r2SCAN+SOC predicts that a neutral Bi vacancy defect in tetragonal BiCu3S4 in I-42m (vs. pure elements, 32 atoms/cell) (remark: doubtful: it includes the strain energy of another functional's geometry) has a defect formation energy of 2.31 eV. LDA gives a neutral Zr vacancy defect in monoclinic ZrTaS4 in P2/m (vs. pure elements, 24 atoms/cell) (remark: doubtful: it includes the strain energy of another functional's geometry) a defect formation energy of 5.47 eV. HSE06 gives neutral antisite Sc on the In sublattice in trigonal InAu3Sc2 in P-3m1 (vs. pure elements, 36 atoms/cell) (remark: doubtful: it includes the strain energy of another functional's geometry) a defect formation energy of -0.67 eV. LAK predicts that a neutral Pd vacancy (site 1 of 5) in MgTiPd14 in P4/mmm (32-atom cell, from the pure elements) (remark: doubtful: it includes the strain energy of another functional's geometry) has a defect formation energy of 0.71 eV. PBEsol predicts that a neutral Cr vacancy defect in hexagonal Cr3Nb2Si in P63/mmc (vs. pure elements, 36 atoms/cell) has a defect formation energy of 3.10 eV. r2SCAN gives a neutral Ti vacancy defect in tetragonal GaInTi2 in P4/mmm (vs. pure elements, 32 atoms/cell) a defect formation energy of 1.63 eV. PBEsol gives a neutral Se vacancy defect (site 2 of 4) in triclinic SnPb7Se8 in P-1 (vs. pure elements, 32 atoms/cell) (remark: doubtful) a defect formation energy of 2.02 eV. r2SCAN+rVV10 gives a neutral Rh vacancy defect (8-fold site) in rhombohedral NiRh3Mg4 in R-3m (vs. pure elements, 32 atoms/cell) a defect formation energy of 1.23 eV. r2SCAN-L predicts that neutral H at an interstitial site in rhombohedral Ti2Se3 in R-3 (Ti-rich environment, 30 atoms per supercell) (remark: doubtful: it includes the strain energy of another functional's geometry) has a defect formation energy of 0.77 eV. PET-OMat-S (machine-learned potential) predicts that a neutral Ni-on-Pt antisite in Fe2Pt2PdNi3 in P4mm (32-atom cell, from the pure elements) has a defect formation energy of 0.16 eV. r2SCAN gives neutral antisite Pd on the Ta sublattice in tetragonal Pd9Ta2Te in P4/mmm (vs. pure elements, 24 atoms/cell) a defect formation energy of 0.95 eV. r2SCAN predicts that neutral Xe at an interstitial site in tetragonal Au2RhY in I-4m2 (vs. pure elements, 32 atoms/cell) (remark: doubtful: a label or description may not fit the structure that was computed) has a defect formation energy of 7.81 eV. TM gives neutral antisite Ni on the Zn sublattice (site 1 of 5) in tetragonal Zn7NiY2 in P-4m2 (vs. pure elements, 30 atoms/cell) (remark: doubtful: it includes the strain energy of another functional's geometry) a defect formation energy of 0.14 eV. r2SCAN+SOC gives a neutral Zn interstitial in SrZn4Si3 in P4/mmm (32-atom cell, from the pure elements) (remark: doubtful: it includes the strain energy of another functional's geometry) a defect formation energy of 1.62 eV. HSE06 predicts that neutral antisite W on the Ta sublattice in cubic MoWTa2 in Fm-3m (vs. pure elements, 32 atoms/cell) (remark: doubtful: it includes the strain energy of another functional's geometry) has a defect formation energy of 0.07 eV. PET-MAD-S 1.6 (machine-learned potential) gives a neutral Ir-on-Zr antisite in Mg3ZrIr4 in Im-3m (32-atom cell, from the pure elements) a defect formation energy of 3.21 eV. r2SCAN+SOC predicts that a neutral native Hf interstitial in rhombohedral Hf6C5 in R-3m (C-rich environment, 33 atoms per supercell) (remark: doubtful: it includes the strain energy of another functional's geometry) has a defect formation energy of 5.18 eV. PBEsol gives neutral antisite Ge on the Si sublattice (site 3 of 4) in orthorhombic Si2CGe in Pmc21 (vs. pure elements, 32 atoms/cell) a defect formation energy of 0.43 eV. PBEsol predicts that a neutral Mg vacancy (site 2 of 5) in Mg15Sb in P-6m2 (48-atom cell, Sb-rich) has a defect formation energy of 0.93 eV. r2SCAN gives a neutral As vacancy defect in tetragonal Co5CrAs in P4/mmm (vs. pure elements, 28 atoms/cell) a defect formation energy of 4.24 eV. LDA predicts that a neutral Sb vacancy defect (site 1 of 3) in tetragonal Pd3CaSr2Sb4 in P-4m2 (vs. pure elements, 30 atoms/cell) (remark: doubtful: it includes the strain energy of another functional's geometry) has a defect formation energy of 1.68 eV. PBEsol predicts that a neutral I vacancy defect in monoclinic Ba4Se2IBr in P2/m (vs. pure elements, 32 atoms/cell) has a defect formation energy of 3.48 eV. BEEF-vdW gives neutral He at an interstitial site in tetragonal TiZr4HfSc2 in P4/mmm (vs. pure elements, 32 atoms/cell) (remark: doubtful: it includes the strain energy of another functional's geometry) a defect formation energy of 2.23 eV. PET-OMat-S (machine-learned potential) predicts that a neutral Se vacancy (3-fold site) in Sb10Se3 in R-3m (52-atom cell, Sb-rich) (remark: doubtful: it includes the strain energy of another functional's geometry) has a defect formation energy of 1.19 eV.